First-principles data

Within MACE-MPA-0 (machine-learned potential), monoclinic Ti₃NbB₄ [Pm] is found to have a Voigt–Reuss–Hill shear modulus of 166.7 GPa and a Hill-averaged Young's modulus of 401.9 GPa. Within SevenNet-l3i5 (machine-learned potential), Ti2PtNiSi2 [Pmn21] is found to have a Voigt–Reuss–Hill shear modulus of 66.53 GPa, a Hill-averaged Young's modulus of 177.2 GPa, a Poisson's ratio from the Hill-averaged bulk and shear moduli of 0.331, a longitudinal wave speed cL in a polycrystal of 5.774 km s⁻¹, a transverse wave speed cT in a polycrystalline solid of 2.901 km s⁻¹ and a Debye temperature from elastic wave velocities of 400.0 K.